Relaxed structures from a DFT study of these cases:
- an O vacancy with added 2 H near the interface of amorphous Al2O3 on ZnO(11-20)
- an O vacancy near the interface of amorphous Al2O3 on ZnO(11-20)

They can include metastable forms and reference structures, such as a clean host or a free molecule. Learned potentials proposed many of the starting structures, and made any amorphous part.

A periodic cell (Al50H2O138Zn64, charge +2), relaxed in r2SCAN:
254
Lattice="11.2082 0 0 0 10.4233 0 0 0 24.4161" pbc="T T T"
Zn 7.509 2.708 0.243
O 3.912 7.169 0.516
O 9.681 1.746 0.585
Zn 3.803 5.171 0.613
O 7.557 10.064 0.599
Zn 9.55 10.214 0.587
O 7.544 4.613 0.689
Zn 1.854 2.623 0.795
O 1.853 4.615 0.754
Zn 1.963 7.918 0.761
Zn 7.639 7.939 0.809
O 1.978 9.819 0.806
Zn 3.721 0.084 0.938
O 3.77 2.09 0.858
Zn 9.3 5.248 0.94
O 9.465 7.277 0.854
O 6.715 2.098 2.188
Zn 10.336 2.535 2.249
Zn 6.621 5.216 2.227
Zn 4.807 7.823 2.225
Zn 6.72 0.146 2.297
O 4.718 4.664 2.28
O 6.66 7.211 2.336
O 4.87 9.811 2.336
Zn 1.015 10.412 2.347
O 1.026 1.974 2.393
Zn 4.874 2.7 2.391
O 10.401 4.53 2.377
O 1.109 7.19 2.435
Zn 10.473 7.829 2.428
O 10.367 9.783 2.35
Zn 1.029 5.238 2.457
Zn 7.615 2.655 3.829
Zn 3.891 0.006 3.939
O 3.899 1.987 3.948
O 9.467 1.984 3.934
O 7.581 4.625 3.902
Zn 3.862 5.249 3.938
O 3.906 7.225 3.89
Zn 7.612 7.83 3.897
O 7.602 9.81 3.909
Zn 9.471 0.011 3.956
Zn 2.021 2.587 3.971
O 2.02 4.566 4
Zn 9.456 5.19 3.984
O 9.469 7.176 4.013
Zn 2.047 7.859 4
O 2.019 9.826 3.986
Zn 6.685 0.046 5.51
O 6.709 2.01 5.504
Zn 4.834 2.627 5.546
Zn 10.434 2.6 5.525
Zn 6.679 5.203 5.515
Zn 4.82 7.836 5.507
Zn 1.076 0.003 5.587
O 1.089 1.975 5.605
O 4.813 4.604 5.553
O 10.431 4.578 5.586
Zn 1.095 5.187 5.611
O 1.109 7.17 5.611
O 6.683 7.19 5.566
Zn 10.478 7.808 5.561
O 4.839 9.803 5.556
O 10.414 9.781 5.584
Zn 7.821 7.925 6.875
Zn 3.879 0.022 7.133
Zn 7.673 2.586 7.104
O 7.658 4.584 7.121
O 3.912 7.17 7.137
Zn 9.541 0.011 7.22
O 3.91 1.986 7.165
O 9.534 1.973 7.185
Zn 2.032 2.591 7.213
O 2.033 4.566 7.23
Zn 3.893 5.186 7.182
Zn 9.539 5.17 7.22
O 9.525 7.167 7.23
Zn 2.037 7.802 7.206
O 2.031 9.775 7.196
O 7.644 9.805 7.151
Zn 6.728 4.994 8.735
Zn 4.659 7.9 8.738
O 4.848 9.814 8.75
Zn 6.709 0.018 8.768
O 6.755 1.988 8.763
Zn 4.861 2.568 8.769
Zn 10.489 2.562 8.797
O 10.459 4.537 8.836
O 4.832 4.557 8.811
Zn 10.569 7.79 8.781
O 10.456 9.755 8.832
Zn 1.12 10.404 8.823
O 1.152 1.955 8.87
Zn 1.126 5.142 8.873
O 1.185 7.128 8.861
O 6.552 7.049 9.207
H 6.047 6.784 9.997
Zn 7.994 7.923 10.264
O 7.702 9.777 10.331
O 3.986 1.948 10.398
O 9.594 1.899 10.435
Zn 7.721 2.527 10.39
O 7.658 4.523 10.364
Zn 3.901 5.118 10.449
O 3.957 7.116 10.405
O 9.658 7.069 10.388
O 2.044 9.713 10.397
Zn 3.882 10.399 10.377
Zn 2.111 2.546 10.5
O 2.032 4.54 10.51
Zn 9.55 5.066 10.503
Zn 2.072 7.75 10.497
Zn 9.613 10.355 10.525
O 4.9 9.679 11.902
O 6.78 1.783 12.007
Zn 10.666 2.381 12.015
H 6.417 6.899 12.039
Zn 4.896 2.5 12.065
O 10.512 4.347 12.091
O 4.911 4.518 12.098
Zn 6.837 5.168 12.053
Zn 10.457 7.614 12.123
Zn 4.869 7.71 12.072
O 10.511 9.627 12.142
Zn 1.199 10.249 12.145
Zn 6.773 10.179 12.089
O 1.325 1.792 12.16
Zn 1.142 5.091 12.232
O 1.202 7.154 12.248
O 9.005 6.406 13.03
O 7.959 4.076 13.136
O 8.052 9.189 13.135
O 2.648 9.404 13.212
O 9.296 1.51 13.397
O 3.751 1.609 13.371
Al 7.726 2.392 13.402
O 2.45 4.199 13.43
O 3.742 6.787 13.4
Al 4.142 10.313 13.507
Al 9.605 4.795 13.64
Al 4.011 5.031 13.6
Al 2.266 7.757 13.604
Al 2.197 2.388 13.812
Al 9.603 9.988 13.825
Al 8.31 7.684 13.99
O 0.556 2.883 14.355
O 0.131 5.59 14.362
O 5.56 9.956 14.405
O 9.931 8.248 14.541
O 11.107 0.249 14.578
Al 10.387 1.934 14.835
O 6.753 1.963 14.793
O 4.94 4.271 14.889
O 9.505 3.695 15.092
O 1.341 8.127 15.12
Al 11.095 7.113 15.207
Al 1.279 4.38 15.258
Al 6.801 0.226 15.367
O 7.571 7.2 15.488
O 8.569 10.356 15.472
O 2.448 0.411 15.654
O 2.523 3.002 15.74
O 2.738 5.572 15.731
Al 1.014 9.882 15.699
Al 6.119 3.178 15.923
Al 3.764 4.175 16.281
O 4.958 7.704 16.332
O 6.881 4.778 16.408
O 10.156 1.793 16.6
Al 6.202 6.426 16.556
O 10.288 6.634 16.691
Al 3.159 1.517 16.849
Al 10.051 3.552 16.772
O 4.633 2.707 16.939
O 0.402 4.388 16.868
Al 8.707 7.356 16.864
Al 3.429 6.778 16.992
O 6.342 10.378 17.042
Al 9.463 0.136 17.062
O 11.13 9.725 17.174
O 7.221 2.532 17.307
O 4.611 5.429 17.474
Al 5.017 9.126 17.619
O 3.921 0.073 17.836
O 1.743 6.848 17.752
O 8.834 8.831 17.806
Al 7.468 4.161 17.933
Al 0.243 5.901 18.021
O 7.322 6.832 17.968
O 9.202 4.347 18.132
Al 6.986 1.104 18.276
O 2.138 1.615 18.405
O 3.898 7.907 18.444
O 8.674 0.715 18.621
O 2.8 4.175 18.824
Al 11.07 9.022 18.838
Al 4.527 4.49 19.032
Al 7.6 8.291 19.003
Al 1.337 3.055 19.11
O 10.681 7.281 19.137
Al 2.809 0.157 19.187
O 6.28 4.115 19.234
Al 2.373 7.688 19.184
O 6.122 9.217 19.19
O 1.611 9.262 19.3
O 10.878 2.38 19.396
O 0.397 4.737 19.413
Al 9.976 3.937 19.768
O 6.268 1.471 19.958
Al 9.681 1.248 20.088
O 10.378 9.934 20.198
O 8.626 2.774 20.284
O 2.177 6.649 20.5
Al 5.664 10.297 20.532
Al 6.959 3.106 20.581
O 8.156 7.776 20.565
Al 2.345 4.82 20.68
Al 9.792 6.957 20.665
O 3.868 10.327 20.672
O 4.206 4.745 20.768
O 1.816 3.047 20.861
O 9.456 5.228 20.908
O 6.858 4.39 21.817
O 11.023 7.619 21.784
O 6.62 9.661 21.871
O 1.353 0.185 22.046
O 10.11 1.171 21.971
Al 10.861 9.929 21.966
Al 5.271 5.094 22.119
Al 1.64 1.99 22.206
O 5.439 6.855 22.154
Al 1.588 7.086 22.164
Al 7.086 7.789 22.164
O 1.831 5.264 22.37
Al 3.097 10.121 22.364
Al 8.631 4.941 22.524
O 2.904 8.281 22.546
O 3.279 1.585 22.744
O 8.455 6.78 22.816
O 8.749 3.281 23.089
Al 10.099 2.271 23.363
Al 4.551 7.931 23.415
O 0.652 2.814 23.478
O 4.604 4.179 23.504
O 10.156 9.214 23.451
O 6.107 1.581 23.631
O 10.28 5.3 23.594
Al 10.22 7.351 23.566
O 4.492 9.817 23.581
Al 6.34 10.17 23.632
Al 4.537 2.405 23.683
Al 0.824 5.032 23.761
O 6.361 8.253 23.838
O 0.857 6.961 23.926

A periodic cell (Al50H2O138Zn64), relaxed in r2SCAN:
254
Lattice="11.2082 0 0 0 10.4233 0 0 0 24.4161" pbc="T T T"
Zn 7.529 2.725 0.254
O 3.916 7.186 0.504
O 9.675 1.77 0.567
O 7.548 4.672 0.594
Zn 3.807 5.192 0.624
O 7.561 10.098 0.571
Zn 9.555 10.236 0.591
O 1.857 4.634 0.742
O 1.975 9.845 0.74
O 3.785 2.103 0.846
Zn 1.876 2.652 0.812
O 9.468 7.311 0.843
Zn 1.972 7.934 0.778
Zn 7.639 7.991 0.836
Zn 3.716 0.099 0.958
Zn 9.295 5.291 0.969
O 6.738 2.125 2.132
Zn 6.645 5.224 2.196
Zn 6.729 0.168 2.294
Zn 10.35 2.537 2.251
O 10.41 4.534 2.349
O 4.739 4.669 2.257
O 6.676 7.217 2.324
Zn 4.823 7.825 2.253
O 4.885 9.816 2.311
O 10.384 9.792 2.319
Zn 1.036 10.409 2.331
O 1.036 1.973 2.373
Zn 4.892 2.709 2.399
O 1.122 7.199 2.419
Zn 10.481 7.841 2.446
Zn 1.033 5.249 2.471
Zn 7.621 2.638 3.826
O 3.912 1.97 3.92
O 9.473 1.969 3.905
O 7.586 4.609 3.856
Zn 3.88 5.236 3.94
O 3.905 7.21 3.881
Zn 7.624 7.816 3.932
O 2.035 9.811 3.946
O 7.618 9.8 3.856
Zn 3.91 10.411 3.948
Zn 2.033 2.573 3.974
O 2.033 4.552 3.98
Zn 9.461 5.175 3.987
O 9.486 7.155 3.99
Zn 2.046 7.841 4.025
Zn 9.484 10.417 3.952
O 6.716 1.964 5.466
Zn 4.846 2.584 5.546
Zn 10.437 2.559 5.52
O 4.825 4.562 5.531
Zn 6.695 5.179 5.504
O 6.693 7.156 5.533
Zn 4.833 7.789 5.528
O 4.853 9.764 5.536
O 10.439 9.751 5.547
Zn 6.714 10.409 5.499
O 1.098 1.942 5.583
O 10.441 4.537 5.562
Zn 1.1 5.165 5.61
O 1.104 7.145 5.611
Zn 10.445 7.774 5.591
Zn 1.096 10.39 5.574
Zn 7.666 2.554 7.083
O 7.648 4.531 7.115
Zn 7.653 7.775 7.1
O 7.66 9.746 7.106
Zn 3.905 10.372 7.141
O 3.917 1.925 7.153
O 9.528 1.91 7.16
Zn 2.047 2.547 7.193
O 2.049 4.525 7.217
Zn 9.516 5.144 7.181
Zn 3.911 5.162 7.163
O 3.918 7.139 7.161
O 9.516 7.127 7.232
Zn 2.051 7.761 7.215
O 2.041 9.737 7.184
Zn 9.531 10.356 7.183
O 6.748 1.941 8.741
Zn 10.49 2.529 8.737
Zn 4.873 2.553 8.736
Zn 6.714 5.132 8.718
Zn 4.874 7.76 8.75
O 4.872 9.73 8.748
Zn 6.717 10.398 8.692
O 4.845 4.529 8.802
O 10.475 4.511 8.801
Zn 1.143 5.121 8.843
O 6.742 7.114 8.765
Zn 10.516 7.728 8.776
O 10.46 9.698 8.833
Zn 1.119 10.367 8.793
O 1.148 1.922 8.859
O 1.148 7.107 8.889
Zn 7.873 7.84 10.093
Zn 7.683 2.543 10.329
O 7.71 9.733 10.288
Zn 3.923 10.36 10.327
O 3.987 1.917 10.381
O 9.57 1.943 10.42
Zn 2.126 2.552 10.438
O 7.637 4.538 10.36
Zn 9.552 4.978 10.423
Zn 3.916 5.122 10.405
O 4.003 7.1 10.413
Zn 2.176 7.754 10.41
O 2.057 9.713 10.403
Zn 9.564 10.402 10.428
O 2.035 4.54 10.516
O 9.566 7.031 10.613
Zn 10.802 7.955 11.773
O 4.907 9.673 11.925
O 6.763 1.778 11.989
Zn 10.657 2.388 11.971
Zn 4.871 2.484 12.028
Zn 6.767 5.107 12.02
Zn 4.939 7.676 12.032
Zn 6.784 10.178 11.965
O 10.47 4.37 12.113
O 4.868 4.498 12.114
H 6.438 6.874 12.117
O 10.539 9.813 12.114
Zn 1.285 10.347 12.11
O 1.336 1.874 12.163
Zn 1.12 5.109 12.186
H 9.026 6.549 12.168
O 1.284 7.164 12.256
O 8.804 6.359 13.113
O 8.032 9.267 13.139
O 7.935 4.049 13.154
O 2.644 9.459 13.255
O 9.289 1.525 13.422
O 3.742 1.629 13.397
Al 7.698 2.365 13.383
O 3.78 6.816 13.437
O 2.411 4.256 13.478
Al 4.165 10.329 13.5
Al 4.001 5.054 13.6
Al 2.314 7.796 13.61
Al 9.589 4.723 13.677
Al 2.185 2.433 13.786
Al 9.612 10.031 13.787
Al 8.262 7.792 14.017
O 0.544 2.891 14.381
O 0.054 5.58 14.363
O 9.932 8.252 14.438
O 5.513 9.951 14.485
O 11.094 0.254 14.608
O 6.737 1.965 14.798
Al 10.381 1.934 14.855
O 4.921 4.295 14.904
O 9.481 3.678 15.139
O 1.332 8.127 15.114
Al 11.074 7.132 15.155
Al 1.266 4.399 15.252
Al 6.79 0.233 15.376
O 7.577 7.231 15.509
O 8.559 10.346 15.485
O 2.428 0.396 15.737
Al 1.003 9.877 15.713
O 2.514 3.015 15.761
O 2.716 5.593 15.762
Al 6.11 3.196 15.917
Al 3.748 4.194 16.293
O 4.957 7.723 16.348
O 6.875 4.799 16.408
O 10.159 1.786 16.625
Al 6.19 6.44 16.567
O 10.293 6.68 16.672
Al 10.055 3.542 16.805
Al 3.148 1.538 16.869
O 0.39 4.41 16.873
Al 8.703 7.356 16.894
O 4.63 2.736 16.959
Al 3.417 6.801 17.002
Al 9.45 0.131 17.07
O 6.346 10.401 17.061
O 11.109 9.711 17.184
O 7.222 2.555 17.306
O 4.609 5.456 17.485
Al 5.011 9.158 17.623
O 1.733 6.875 17.77
O 8.806 8.839 17.816
O 3.938 0.115 17.875
Al 7.462 4.183 17.935
Al 0.232 5.926 18.017
O 7.315 6.827 17.984
O 9.196 4.374 18.138
Al 6.985 1.133 18.283
O 2.131 1.637 18.43
O 3.885 7.939 18.443
O 8.668 0.727 18.627
O 2.795 4.196 18.822
Al 11.065 9.025 18.849
Al 4.524 4.5 19.033
Al 7.579 8.301 19.01
Al 1.331 3.082 19.117
O 10.652 7.288 19.142
Al 2.804 0.18 19.209
O 6.276 4.127 19.237
Al 2.37 7.712 19.196
O 6.104 9.222 19.2
O 1.605 9.282 19.308
O 10.87 2.408 19.39
O 0.39 4.761 19.413
Al 9.967 3.963 19.78
O 6.263 1.49 19.962
Al 9.679 1.268 20.087
O 10.374 9.952 20.192
O 8.617 2.791 20.267
O 2.179 6.668 20.506
Al 5.657 10.316 20.537
Al 6.959 3.127 20.599
O 8.145 7.794 20.563
Al 2.344 4.843 20.689
Al 9.773 6.971 20.692
O 3.863 10.345 20.684
O 4.204 4.768 20.765
O 1.813 3.073 20.862
O 9.448 5.24 20.923
O 6.854 4.421 21.816
O 11.029 7.647 21.773
O 6.627 9.682 21.862
O 1.353 0.21 22.031
O 10.114 1.192 21.953
Al 10.864 9.949 21.961
Al 5.268 5.119 22.122
O 5.44 6.879 22.147
Al 1.64 2.014 22.21
Al 1.587 7.108 22.175
Al 7.087 7.814 22.171
O 1.82 5.284 22.368
Al 3.092 10.143 22.385
O 2.905 8.301 22.537
Al 8.629 4.961 22.567
O 3.278 1.608 22.737
O 8.477 6.815 22.792
O 8.744 3.28 23.049
Al 10.1 2.29 23.354
Al 4.556 7.955 23.42
O 10.155 9.241 23.436
O 0.646 2.84 23.463
O 4.592 4.198 23.489
O 6.11 1.607 23.583
O 10.274 5.316 23.595
Al 10.222 7.382 23.574
O 4.499 9.837 23.571
Al 6.342 10.198 23.623
Al 4.543 2.424 23.677
Al 0.816 5.049 23.766
O 6.37 8.273 23.83
O 0.855 6.984 23.92

A periodic cell (Al50H2O138Zn64), relaxed in r2SCAN:
254
Lattice="11.2082 0 0 0 10.4233 0 0 0 24.4161" pbc="T T T"
Zn 7.531 2.726 0.257
O 3.917 7.187 0.502
O 9.671 1.778 0.563
O 7.55 4.675 0.588
Zn 3.807 5.194 0.627
O 7.559 10.101 0.574
Zn 9.552 10.243 0.59
O 1.856 4.635 0.738
O 1.979 9.848 0.733
Zn 1.881 2.656 0.814
O 9.466 7.314 0.835
Zn 1.974 7.936 0.772
Zn 7.638 7.994 0.832
O 3.789 2.104 0.85
Zn 3.719 0.1 0.966
Zn 9.297 5.295 0.971
O 6.742 2.123 2.135
Zn 6.649 5.221 2.195
Zn 6.732 0.167 2.304
Zn 10.352 2.538 2.25
O 10.413 4.534 2.346
O 4.742 4.668 2.256
O 6.678 7.215 2.317
Zn 4.826 7.822 2.251
O 4.889 9.814 2.314
O 10.386 9.794 2.314
Zn 1.04 10.409 2.327
O 1.038 1.972 2.37
Zn 4.897 2.707 2.404
O 1.126 7.199 2.412
Zn 10.486 7.843 2.433
Zn 1.036 5.249 2.469
Zn 7.624 2.631 3.835
O 3.917 1.965 3.925
O 9.479 1.968 3.905
O 7.591 4.602 3.852
Zn 3.885 5.23 3.942
O 3.91 7.204 3.876
Zn 7.63 7.813 3.922
O 2.041 9.809 3.941
O 7.622 9.799 3.869
Zn 9.489 10.417 3.95
Zn 2.037 2.568 3.974
O 2.036 4.547 3.976
Zn 9.465 5.17 3.99
O 9.49 7.15 3.97
Zn 2.054 7.839 4.016
Zn 3.918 10.407 3.956
O 6.722 1.952 5.477
Zn 10.443 2.557 5.523
O 4.831 4.553 5.531
Zn 6.702 5.167 5.504
O 6.699 7.145 5.516
Zn 4.841 7.779 5.523
O 10.444 9.748 5.543
O 4.862 9.754 5.543
Zn 6.724 10.398 5.522
O 1.104 1.936 5.583
Zn 4.852 2.575 5.553
O 10.445 4.534 5.564
Zn 1.105 5.159 5.608
O 1.111 7.14 5.597
Zn 10.454 7.769 5.568
Zn 1.104 10.384 5.572
Zn 7.665 2.535 7.101
O 7.656 4.513 7.113
Zn 7.661 7.761 7.076
O 3.929 1.915 7.164
O 9.532 1.909 7.161
Zn 2.057 2.538 7.193
O 2.053 4.513 7.212
Zn 3.915 5.148 7.165
Zn 9.527 5.134 7.197
O 3.929 7.126 7.151
O 9.52 7.118 7.19
Zn 2.068 7.753 7.198
O 2.056 9.731 7.18
O 7.658 9.735 7.15
Zn 3.924 10.363 7.151
Zn 9.531 10.358 7.174
Zn 6.713 5.118 8.705
O 6.706 7.103 8.726
Zn 10.561 7.734 8.721
O 6.767 1.904 8.777
Zn 4.889 2.529 8.752
Zn 10.486 2.518 8.75
O 4.85 4.506 8.802
O 10.468 4.491 8.823
Zn 1.136 5.101 8.839
Zn 4.84 7.755 8.76
O 4.881 9.728 8.778
O 10.455 9.707 8.815
Zn 1.113 10.36 8.775
Zn 6.743 10.359 8.758
O 1.15 1.913 8.855
O 1.183 7.084 8.853
Zn 7.897 7.763 10.011
Zn 7.726 2.58 10.324
Zn 3.84 10.351 10.306
O 3.991 1.904 10.399
O 9.575 1.875 10.426
Zn 2.119 2.522 10.443
O 7.651 4.562 10.352
Zn 3.924 5.117 10.398
O 3.965 7.095 10.419
O 9.635 7.064 10.37
Zn 2.1 7.729 10.441
O 1.997 9.692 10.408
O 2.054 4.512 10.503
Zn 9.562 5.061 10.457
O 7.718 9.651 10.457
Zn 9.62 10.333 10.457
Zn 10.664 2.387 11.947
O 4.811 9.649 11.908
Zn 6.573 10.356 11.9
O 6.773 1.862 12.008
Zn 4.852 2.537 12.037
Zn 6.819 5.183 12.012
Zn 10.511 7.595 12.017
Zn 4.907 7.655 12.031
O 10.527 4.345 12.095
O 4.9 4.533 12.118
Zn 1.176 10.252 12.115
O 1.319 1.804 12.161
Zn 1.166 5.094 12.175
H 6.445 6.9 12.212
H 8.261 9.01 12.152
O 10.456 9.612 12.199
O 1.218 7.15 12.258
O 9.087 6.435 13.052
O 8.023 9.151 13.092
O 7.967 4.128 13.151
O 2.596 9.446 13.272
O 9.289 1.518 13.421
O 3.739 1.629 13.393
Al 7.733 2.442 13.401
O 3.745 6.816 13.438
O 2.444 4.232 13.462
Al 4.114 10.323 13.501
Al 9.639 4.803 13.632
Al 4.014 5.06 13.603
Al 2.262 7.776 13.603
Al 2.178 2.423 13.75
Al 9.647 10.017 13.874
Al 8.33 7.622 14.029
O 0.569 2.895 14.38
O 0.126 5.594 14.396
O 5.578 10.011 14.362
O 11.118 0.277 14.625
O 9.875 8.286 14.637
O 6.751 2.023 14.799
Al 10.387 1.969 14.838
O 4.925 4.318 14.923
O 9.513 3.709 15.1
O 1.318 8.132 15.133
Al 11.076 7.122 15.214
Al 1.28 4.391 15.274
Al 6.769 0.295 15.364
O 8.528 10.358 15.432
O 7.534 7.2 15.497
O 2.469 0.376 15.748
Al 1.023 9.883 15.727
O 2.519 3.015 15.785
O 2.716 5.593 15.776
Al 6.108 3.223 15.935
Al 3.746 4.201 16.31
O 4.943 7.741 16.345
O 6.878 4.804 16.437
O 10.116 1.8 16.6
Al 6.168 6.44 16.584
O 10.268 6.637 16.704
Al 10.041 3.562 16.786
Al 3.152 1.549 16.879
O 0.395 4.392 16.897
Al 8.688 7.366 16.864
O 4.637 2.749 16.974
Al 3.407 6.812 17.003
O 6.323 10.419 17.033
Al 9.434 0.137 17.052
O 11.108 9.734 17.187
O 7.217 2.553 17.315
O 4.612 5.475 17.494
Al 5.002 9.166 17.629
O 1.721 6.885 17.773
O 8.792 8.858 17.771
O 3.946 0.133 17.899
Al 7.464 4.173 17.955
Al 0.224 5.925 18.036
O 7.304 6.858 17.978
O 9.196 4.373 18.14
Al 6.966 1.129 18.288
O 2.123 1.639 18.427
O 3.881 7.948 18.448
O 8.654 0.723 18.62
O 2.794 4.203 18.811
Al 11.069 9.039 18.85
Al 4.521 4.508 19.038
Al 7.587 8.325 18.995
Al 1.324 3.089 19.105
O 10.648 7.306 19.147
Al 2.801 0.193 19.221
O 6.271 4.132 19.248
Al 2.365 7.721 19.2
O 6.114 9.257 19.186
O 1.604 9.293 19.31
O 10.864 2.412 19.385
O 0.391 4.768 19.432
Al 9.963 3.965 19.782
O 6.255 1.499 19.968
Al 9.672 1.272 20.08
O 10.368 9.96 20.189
O 8.609 2.794 20.261
O 2.176 6.674 20.507
Al 5.651 10.326 20.542
Al 6.954 3.13 20.61
O 8.141 7.813 20.552
Al 2.332 4.847 20.685
Al 9.763 6.981 20.695
O 3.859 10.35 20.694
O 4.193 4.774 20.766
O 1.814 3.072 20.852
O 9.437 5.247 20.917
O 6.847 4.428 21.82
O 11.026 7.653 21.773
O 10.109 1.198 21.948
O 6.623 9.688 21.86
O 1.349 0.218 22.029
Al 10.859 9.958 21.959
Al 5.26 5.125 22.123
O 5.436 6.886 22.141
Al 1.637 2.022 22.206
Al 1.582 7.11 22.176
Al 7.084 7.823 22.164
O 1.811 5.286 22.363
Al 3.085 10.148 22.396
O 2.9 8.305 22.54
Al 8.624 4.967 22.567
O 3.272 1.614 22.743
O 8.479 6.826 22.777
O 8.739 3.282 23.039
Al 10.095 2.296 23.349
Al 4.555 7.96 23.419
O 10.152 9.249 23.434
O 0.64 2.852 23.457
O 4.587 4.201 23.489
O 6.109 1.611 23.581
O 10.267 5.319 23.59
Al 10.222 7.388 23.57
O 4.498 9.84 23.574
Al 6.34 10.202 23.625
Al 4.542 2.428 23.68
Al 0.81 5.044 23.762
O 6.37 8.277 23.826
O 0.851 6.984 23.919
